First-principles data

Compound, Symmetry, Theory, Electron mean free path λ at 300 K (r2SCAN) [nm]
LaAgAl₃ intermetallic, "I4mm, no. 107", "phonons alone in r²SCAN, at 300 K", 13.4
Pt5SnSi, P4/mmm, "phonons alone in r²SCAN, at 300 K", 25.7
ScNb2B6, P6/mmm, "phonons alone in r²SCAN, at 300 K", 14.3
Ti2PdN, P63/mmc, "phonons alone in r²SCAN, at 300 K", 3.6
yttrium tin telluride (Y₂SnTe), "P4/mmm, no. 123", "phonons alone in r²SCAN, at 300 K", 18.5
Li3MgPb4, Im-3m, "phonons alone in r²SCAN, at 300 K", 5.8
nickel indium gallium sulfide (Ni₃InGaS₂), "R-3m, no. 166", "phonons alone in r²SCAN, at 300 K", 10.2
titanium oxide (Ti₂O), "Pnnm, no. 58", "phonons alone in r²SCAN, at 300 K", 9.6